First-principles data

Calculations on Sc4InS2 in Cmcm with r2SCAN meta-GGA yield a bulk modulus of 86 GPa.
With r2SCAN meta-GGA, we obtain for TmRhB4 in Pbam a bulk modulus of 228 GPa.
With r2SCAN meta-GGA, we obtain for Sc6MnAl2 in P-62m a bulk modulus of 67 GPa.
With r2SCAN+rVV10, we obtain for Ba3Ag2S4 in C2/m a bulk modulus of 51 GPa.
With r2SCAN meta-GGA, we obtain for Y2MgAl in P4/mmm a bulk modulus of 56 GPa.
With r2SCAN+rVV10, we obtain for Ba3ScBi3 in P21/c a bulk modulus of 29 GPa.
Calculations on La2Y2Ge2O in I4/mmm with r2SCAN meta-GGA yield a bulk modulus of 77 GPa.
Calculations on La3ScMg in C2/m with r2SCAN meta-GGA yield a bulk modulus of 25 GPa.
With r2SCAN meta-GGA, we obtain for YMg2Cu9 in P63/mmc a bulk modulus of 113 GPa.
With r2SCAN meta-GGA, we obtain for SrMgGe in P4/nmm a bulk modulus of 44 GPa.
With r2SCAN meta-GGA, we obtain for Co3Ir in P63/mmc a bulk modulus of 247 GPa.
With r2SCAN meta-GGA, we obtain for Mg2Ir5B2As in P4/mbm a bulk modulus of 231 GPa.
Calculations on ZnMnSnSe4 in Imma with r2SCAN meta-GGA yield a bulk modulus of 62 GPa.
With r2SCAN+rVV10, we obtain for Tl2AgTaS4 in P21/c a bulk modulus of 31 GPa.
Calculations on AuCu3-type TbTl3 with r2SCAN meta-GGA yield a bulk modulus of 56 GPa.
Calculations on YZr7 in Fm-3m with r2SCAN meta-GGA yield a bulk modulus of 81 GPa.